Simulation summary

Calculations on Ni on the Si site in zinc blende SiC (3C polytype, charge 0, spin 1, about Cs symmetry, nucleus: C with 4 Si at 1.88 to 1.89 Å, 4.76 Å from the atom with the most spin, mean of 2 alike) with hybrid DFT (HSE06) yield an A_iso(¹³C) of 4.91 MHz, a dipolar ¹³C hyperfine coupling constant T (A∥ = a_iso + 2T) of 1.03 MHz, a Voronoi atomic spin population ρ of 0.017 electrons, a site-projected net spin of s character (PAW sphere) of 0.002 electrons and a p-projected spin magnetization within the atom's PAW sphere of 0.009 electrons. Calculations on the aqueous cleavage of the Si-N bond of Si(CH3)(NH2)2-NHSiH3 (a cluster model of SiCN) by water (helped by NH3) (3 further explicit waters, etchant at 1 mol/L, associative path) with r2SCAN-D4/SMD//B3LYP-D4 (remark: this method missed its lab check; ωB97M-V's Si-N barriers are far below those from measured etch rates) yield a Gibbs free energy barrier at 25 °C (largest rise from the reactants or any preceding minimum) of 64.3 kJ/mol and a log10 of the per-bond transition state theory rate in s⁻¹ at 25 °C in 1 M etchant of 1.5.